Calculated properties

Ta2Si3Ge (Amm2); AM05; near-Fermi-level density of states (DOS, window half-width ≈ 0.2 eV) 0.276 states/eV per atom